Calculated properties

compound  symmetry  system  lab value  theory  remark  surface energy γ [J/m2]
Zr2Ga intermetallic  P63/mmc  (10-10) face, 4.2 Å film  -  DFT (LDA)  doubtful: it includes the strain energy of another functional's geometry  2.16
ZnIn2GeN4  I-42m  (100) surface, 7.1 Å film  -  hybrid DFT (HSE06)  doubtful: it includes the strain energy of another functional's geometry  2.61
Sc4Pd2CuIn intermetallic  R-3m  (10-10) face, 4.1 Å film  -  MACE-MPA-0 (machine-learned potential)  -  1.19
YScAgCu  F-43m  (110) surface, 7.2 Å film  -  HSE12  doubtful: it includes the strain energy of another functional's geometry  1.20
ordered Hf0.5Zr0.5B2  P6/mmm  (11-20) face, 7.9 Å film  -  BEEF-vdW  doubtful: it includes the strain energy of another functional's geometry  3.69
NbCo3Al2 intermetallic  P4/mmm  (110) face, 7.8 Å film  -  DFT (r2SCAN)  -  2.61
Nb4Ru5Co intermetallic  C2/m  (110) face, 11.9 Å film  -  DFT (r2SCAN)  -  2.80
Nb2FePd intermetallic  P4/mmm  (110) face, 7.9 Å film  -  TM  doubtful: it includes the strain energy of another functional's geometry  2.57
Pb4SnSSe4  I4/m  (100) surface, 9.5 Å film  -  hybrid DFT (HSE06)  -  0.24
Pt2Ag3 intermetallic  I4/mmm  (101) face, 8.3 Å film  -  DFT-PBEsol  -  1.47
Au3InSb2 (gold indium antimonide)  I4/mmm  (110) face, 5.6 Å film  -  DFT-PBEsol  -  0.54
Ba3Sr2In4 intermetallic  P-3m1  (10-11) face, 13.8 Å film  -  DFT (r2SCAN)  -  0.54
Sc4PtNi2Au  R-3m  (10-10) surface, 5.3 Å film  -  DFT (r2SCAN)  -  1.46
Ti7Ni6 intermetallic  R-3m  (10-11) face, 8.2 Å film  -  hybrid DFT (HSE06)  doubtful: it includes the strain energy of another functional's geometry  2.35
In3AlAs4  P3m1  (11-20) surface, 4.2 Å film  -  DFT (LDA)  doubtful: it includes the strain energy of another functional's geometry  0.54
MgSc2Ir intermetallic  P4/mmm  (110) face, 13.2 Å film  -  hybrid DFT (HSE06)  doubtful: it includes the strain energy of another functional's geometry  1.14
ordered SrAuP0.5As0.5  P-6m2  (11-20) face, 4.4 Å film  -  DFT-PBEsol  -  0.88
HfZrBi  I4mm  (100) surface, 11.2 Å film  -  HSEsol+SOC  doubtful: it includes the strain energy of another functional's geometry  1.75
AgHS  Ama2  (110) face, 4.3 Å film  -  DFT (LDA)  doubtful: it includes the strain energy of another functional's geometry  0.29
CaPtZn2  R3m  (11-20) surface, 4.4 Å film  -  DFT (r2SCAN)  -  0.96
ordered Cd0.8Hg0.2S0.8Se0.2  Imm2  (010) face, 4.2 Å film  -  PET-MAD-S 1.6 (machine-learned potential)  -  0.33
SrAu2AgZn2 intermetallic  P-3m1  (11-20) face, 8.9 Å film  -  HISS+SOC  doubtful: it includes the strain energy of another functional's geometry  0.89
Zr2PtGa2 intermetallic  P4/mbm  (100) face, 13.0 Å film  -  HISS  doubtful: it includes the strain energy of another functional's geometry  2.23
Ti2Mo2N3 (titanium molybdenum nitride)  I4/mmm  (100) face, 10.5 Å film  -  hybrid DFT (HSE06)  doubtful: it includes the strain energy of another functional's geometry  1.86
Cd2SSe  I-42d  (110) surface, 8.4 Å film  -  DFT-PBEsol  -  0.37
TaMo intermetallic  P4mm  (110) face, 4.5 Å film  -  r²SCAN+SOC  doubtful: it includes the strain energy of another functional's geometry  2.93
BaInP (barium indium phosphide)  Pnma  (100) face, 7.6 Å film  -  DFT-PBEsol  -  0.79
YWO4  C2/c  (010) surface, 16.4 Å film  -  DFT-PBEsol  -  0.82
Sr3NiAu intermetallic  C2/m  (110) face, 12.0 Å film  -  BEEF-vdW  doubtful: it includes the strain energy of another functional's geometry  0.60
Pd  R-3m  (0001) face, 4.5 Å film  Pd (fcc, Fm-3m): mean surface energy 2.1 J/m²  rVV10  doubtful: it includes the strain energy of another functional's geometry  1.51
B2 AgSc  Pm-3m  (110) face, 14.4 Å film  -  PET-OMat-S (machine-learned potential)  -  1.02
MgTi5 intermetallic  P-6m2  (11-20) face, 5.8 Å film  -  hybrid DFT (HSE06)  doubtful: it includes the strain energy of another functional's geometry  1.76